Computed values

* BeZn4Se3Te2 (Imm2), (100) surface, 8.1 Å film: HSE06 specific surface energy 0.3 J/m^2
* rhombohedral V₂AlC (R3m, rhombohedral), (11-20) face, 7.2 Å thick film: r²SCAN work function φ 3.7 eV